Computed values

When MgCo2NiC in #123 (compare: mixture) is calculated with PBEsol against the same mixture, the energy in PBEsol above the mixture of its competing phases is -59 meV per atom.
When LiLu5Ti2O12 in #14 (compare: mixture) is calculated with PBEsol against the same mixture, the energy in PBEsol above the mixture of its competing phases is 40 meV per atom.
We ran PBEsol against the same mixture on Dy3TiBi5 in #193 (compare: mixture) and found that its energy in PBEsol above the mixture of its competing phases is 15 meV per atom.
When Zr6Pt16Si7 in #225 (compare: mixture) is calculated with PBEsol against the same mixture, the energy in PBEsol above the mixture of its competing phases is 38 meV per atom.
When Y2Rh3Si in #166 (compare: mixture) is calculated with PBEsol against the same mixture, the energy in PBEsol above the mixture of its competing phases is -20 meV per atom.
When WFe4Al3 in #229 (compare: mixture) is calculated with PBEsol against the same mixture, the energy in PBEsol above the mixture of its competing phases is -117 meV per atom.
When PaB12 in #225 (compare: mixture) is calculated with PBEsol against the same mixture, the energy in PBEsol above the mixture of its competing phases is -62 meV per atom.
When BaCu2Sn2 in #12 (compare: mixture) is calculated with PBEsol against the same mixture, the energy in PBEsol above the mixture of its competing phases is 4 meV per atom.
We ran PBEsol against the same mixture on Ca2Be2ZrN4 in #14 (compare: mixture) and found that its energy in PBEsol above the mixture of its competing phases is 45 meV per atom.
We ran PBEsol against the same mixture on Hf5Si3 in #193 (compare: mixture) and found that its energy in PBEsol above the mixture of its competing phases is 34 meV per atom.
We ran PBEsol against the same mixture on NaBa2CuO4 in #139 (compare: mixture) and found that its energy in PBEsol above the mixture of its competing phases is -32 meV per atom.
When Pt2GaI7 in I41 (compare: mixture) is calculated with PBEsol against the same mixture, the energy in PBEsol above the mixture of its competing phases is 80 meV per atom.
We ran PBEsol against the same mixture on Y3Fe2Al3O12 garnet (compare: mixture) and found that its energy in PBEsol above the mixture of its competing phases is 55 meV per atom.
We ran PBEsol against the same mixture on LuYO3 in Cm (compare: mixture) and found that its energy in PBEsol above the mixture of its competing phases is 28 meV per atom.
When half-Heusler YNiBi (compare: mixture) is calculated with PBEsol against the same mixture, the energy in PBEsol above the mixture of its competing phases is -89 meV per atom.
When Ag3Mg8Al3S14 in P21 (compare: mixture) is calculated with PBEsol against the same mixture, the energy in PBEsol above the mixture of its competing phases is 47 meV per atom.